First-principles data

We ran r²SCAN on Sr<sub>4</sub>Pd<sub>2</sub>Ga<sub>3</sub> (C2/m) and found that its calculated band gap E<sub>g</sub> is 0.00 eV.